Computed values

Sr5Sn2Bi [I4/mcm], 119Sn Mössbauer effect by DFT (r2SCAN) -> Sn Mössbauer shift δ (w.r.t. CaSnO3 or SnO2) 1.87 mm/s, Sn quadrupole splitting -1.82 mm/s, zz component of the Sn electric-field-gradient tensor in its principal axis system 21.8 ×10²¹ V/m², electric field gradient asymmetry η at the tin nucleus 0.23
Rh6CuZn5 [Immm] by DFT (r2SCAN) -> worst-axis ρ_0λ 9.68 ×10⁻¹⁶ Ω m²
MnNpTiO6 [P-31c] by hybrid DFT (HSE06) -> calculated lowest direct bandgap 2.75 eV
Sr2AuGa7 [P4mm] by DFT (r2SCAN) -> formation energy from the elements -0.5 eV atom⁻¹
GeP2 [Pbam] by r2SCAN+rVV10 -> stiffness matrix element C11 27.9 GPa, stiffness matrix element C12 11.7 GPa, stiffness matrix element C13 17.8 GPa, stiffness matrix element C22 32.3 GPa, stiffness matrix element C23 13.9 GPa, stiffness matrix element C33 166 GPa
Ta2Nb3Mo [Cmmm] by DFT (r2SCAN) -> average Bader volume per Ta atom 18.6 Å3, average Bader volume per Nb atom 16.5 Å3, average Bader volume per Mo atom 18.8 Å3
Y3Mg7 [C2/m] by DFT (r2SCAN) -> imaginary part of the interband dielectric function at 3 eV 9.4, imaginary part of the interband dielectric function at 5 eV 5.0
PbErCuS3 [Cmcm] by DFT (r2SCAN) -> ΔE(VB1–VB2) 0.00 eV
Ac2Te2S [Cmc21] by r2SCAN+rVV10 -> Ac 6d orbital occupancy per atom 1.8, Ac 5f orbital occupancy per atom 0.4, occupied Ac 5f band centre relative to the VBM -2.33 eV, Te 5s orbital occupancy per atom 1.6, occupied Te 5s band centre relative to the VBM -9.76 eV, Te 5p orbital occupancy per atom 4.5
Mo3Al2Si4 [C2] by DFT (r2SCAN) -> L* value 74, a* coordinate in CIELAB color space 0.00, b* (CIELAB color) -1, colour coordinate C* (CIELAB) 1
Ag4BiSb [F-43m] by DFT (r2SCAN) -> Ag 4d orbital occupancy per atom 9.9, silver 4d band centre (filled states only, Fermi level at zero) -4.76 eV, Bi 6s orbital occupancy per atom 2.0, bismuth 6s band centre (filled states only, Fermi level at zero) -10.98 eV, Bi 6p orbital occupancy per atom 3.3, bismuth 6p band centre (filled states only, Fermi level at zero) -3.21 eV
Na2HfReO6 [I4/m] by hybrid DFT (HSE06) -> calculated spin-resolved band gap (one channel) 2.88 eV